When Ta$_{2}$Mo$_{3}$ (R-3m) is calculated with r2SCAN, the E$_{form}$ is -0.18 eV atom⁻¹.